crystal	symmetry	case	theory	remark	computed Eg [eV]	experiment
ordered WS₁.₂₅Se₀.₇₅	No. 156	-	r²SCAN+D3(BJ)	-	0.68	-
Ag3 As1 S4	No. 121	-	DFT-HSE06	-	1.60	-
Ba3 Zn1	No. 123	-	WC	-	0.00	-
CsNiH	Cmcm	-	DFT-PBEsol	-	0.00	-
Bi3 Hf2 Sn1	No. 115	-	DFT-PBEsol	-	0.00	-
Al3 Mo2 Ru1	No. 194	in the Nb₂RuAl₃ lattice	DFT-HSE06	-	0.00	-
Sr6S5Se	C2/m	+1.5% biaxial strain in the (001) plane	DSH	-	4.21	-
Fe3 Ge2 Sn1	No. 191	ε_[112̄0] = -0.5%, uniaxial	PBEsol+DMFT	-	0.00	-
AgScTe2	P-4m2	-	DFT-HSE06	-	2.16	-
Mg1 O8 P2 Pb1	No. 12	in the MgSnP₂O₈ lattice	DFT-HSE06	-	2.88	-
Ge1 Hf2 N4	No. 164	-	GW (G0W0@r²SCAN)	-	1.30	-
In3 S2 Se2	No. 12	(001) plane strained biaxially by -4.5%	DFT (LDA)	-	0.00	-
Mg2 S1 Te4 Zn3	No. 160	(112̄0) plane strained biaxially by +1.5%	DFT-HSE06	-	1.95	-
Cu3VS2Te2	Cmm2	-	DFT-HSE06	-	1.29	-
Au1 La1 Mg1 Zn1	No. 44	-	DFT-HSE06	-	0.00	-
Al3 As2 Ga1 P2	No. 25	-	DFT-HSE06	-	2.15	-
Ga1 Si1 Y2	No. 6	-	HSE12s	-	0.00	-
Bi4SeTe5	R-3m	-1.6% uniaxial strain along [1-100]	DFT-HSE06	-	0.73	-
Ag1 Ba1 Ga1 Zn2	No. 44	at a pressure of 1 GPa	vdW-DF2	-	0.00	-
H6 Li1 Na2 Rh1	No. 225	-	HISS	-	4.79	-
Te2As2Se	C2/m	-	DFT-PBEsol	-	0.34	Te2As2Se (amorphous): optical gap = 1.2 eV (absorption gap extrapolated to 0 K)
Ca1 Ge3 S4	No. 6	(010) plane strained biaxially by -2.4%	DFT-HSE06	-	0.94	-
Ba1 S3 Sn1	No. 167	-	PBE0	-	1.39	-
Pb4Ta2O9	P63/m	-	DFT-r2SCAN	-	3.13	-
Li2InAlSe4	I-4	-	TM	-	2.48	-
Cu1 La1 Pt2 Si2	No. 164	in the LaPt₂PdSi₂ lattice	DFT-HSE06	-	0.00	-
Cu1 Pt4 Ta3	No. 47	-	DFT-HSE06	-	0.00	-
L12 VPd₃	-	(111)-plane biaxial strain: +2.4%, cell clamped out of plane	DFT-PBEsol	not the ground state	0.00	-
Al3 As2 P1	No. 119	-	DFT-HSE06	-	2.13	-
ordered GaP₀.₂Sb₀.₈	No. 160	in the In₅PSb₄ lattice	DFT-r2SCAN	-	0.00	-
β-SrCN₂	-	at a pressure of 8 GPa	DFT (LDA)	-	3.23	-
Sc4PdNi2Cu	R-3m	-0.5% biaxial strain in the (10-10) plane	optB86b-vdW	-	0.00	-